[HSE06 ΔSCF on r2SCAN geometries] InGaZnO₄ (amorphous, quench rate = 3 K/ps), Ga atom (with a share of the trapped electrons; neighbours O at 1.86, 1.92 and 1.99 Å; nearest metal In at 2.73 Å; 1.74 Å from the defect) at an O vacancy holding one H (charge -1; as H on metal; the missing O was bonded to 2 In and 1 Ga; nearest metals Ga at 1.7 Å, In at 1.8 Å, In at 2.2 Å, Ga at 3.3 Å and Zn at 3.5 Å) (remark: not checked against measurements; a learned potential made the glass; it may ionize in a larger cell; metals trap two of the electrons, and in HSE06 such forms are almost never as stable as charge +1; without the cell's charged background, about 0.2 eV higher per unit of positive charge): core-level Ga 2p binding-energy shift (relative to its element's mean in the defect-free film) = -0.84 eV
[LAK ΔSCF on r2SCAN geometries] Ga₂O₃ in the amorphous phase, Ga atom (with a share of the trapped electrons; neighbours O at 1.98, 1.99 and 2.20 Å; nearest metal Ga at 2.96 Å; 1.98 Å from the defect) at interstitial H (charge -1; as a hydroxyl; nearest metals Ga at 2.0 Å, Ga at 2.5 Å, Ga at 2.5 Å, Ga at 3.1 Å and Ga at 3.7 Å) (remark: not checked against measurements; a learned potential made the glass; metals trap two of the electrons, and in HSE06 such forms are almost never as stable as charge +1; without the cell's charged background, about 0.2 eV higher per unit of positive charge): core-level Ga 2p binding-energy shift (relative to its element's mean in the defect-free film) = -1.17 eV